Computed values

Within r²SCAN, RbSb (001) (space group P2$_{1}$2$_{1}$2$_{1}$) (12.7 Å thick film) is found to have a surface energy of 0.17 J/m².
The (010) surface of Cd4SSe3 (space group C2/m) (5.9 Å film) was studied in HSE (remark: doubtful: it includes the strain energy of another functional's geometry), where its surface energy equals 0.69 J/m².
A neutral gold self-interstitial (Au$_\text{i}$) in Al$_{4}$AuPt$_{3}$Y$_{2}$ (space group P$\bar{4}$m2) (30-atom simulation cell, with respect to the elemental phases) was studied in PET-MAD-S 1.6 (machine-learned potential) (remark: doubtful: a label or description may not fit the structure that was computed), where its formation energy equals 1.48 eV.
A neutral platinum self-interstitial (Pt$_\text{i}$) in PtNiSr$_{3}$O$_{6}$ (space group R$\bar{3}$c) (44-atom simulation cell, with respect to the elemental phases) was studied in r²SCAN+rVV10 (remark: doubtful: it includes the strain energy of another functional's geometry), where its formation energy equals 3.32 eV.